Mg2GeSe4 (Pnma): calculated and measured properties

### Band gap
| source | value | notes |
|---|---|---|
| PBEsol | 1.37 eV | calculated |
| mBJ, on the r²SCAN structure | 2.30 eV | calculated |
| HSE06 | 2.41 eV | calculated |
| PBE | 1.40 eV | calculated |
| PBE0 | 3.16 eV | calculated |
| LDA | 1.30 eV | calculated |
| HSE06 with spin-orbit coupling, on the r²SCAN structure | 2.32 eV | calculated |
| LC-ωPBE, on the r²SCAN structure | 7.09 eV | calculated |
| PBE0, on the r²SCAN structure | 3.11 eV | calculated |
| RPBE | 1.51 eV | calculated |
| r²SCAN | 1.85 eV | calculated |
| DD-RSH-CAM with spin-orbit coupling, on the r²SCAN structure | 2.83 eV | calculated |
| TASK, on the r²SCAN structure | 2.47 eV | calculated |
| r²SCAN+D3 | 1.85 eV | calculated |
| experiment | 2.02 eV | orthorhombic, single crystal |